Simulation summary

When an arsenic-for-nitrogen substitution (6-fold site) in ordered Mg2.5Zn0.5N2 (Pmmn, #59) (1 in every 16 substituted) is calculated with rev-vdW-DF2 (remark: doubtful: it includes the strain energy of another functional's geometry), the substitution energy is 1.82 eV.

When a magnesium-for-silver substitution in silver dicyanamide (AgC2N3) (Pnma, #62) (1 in every 8 substituted) is calculated with optB88-vdW (remark: doubtful: it includes the strain energy of another functional's geometry), the substitution energy is -1.69 eV.

When Pb substituting for Cu (site 2 of 3) in Cu2GaAlO4 (Imm2) (1 in 8) is calculated with PBEsol, the substitution energy is 1.24 eV.

When an antimony-for-bismuth substitution in RhBiS (P213, #198) (1 in every 8 substituted) is calculated with r2SCAN, the substitution energy is -0.52 eV.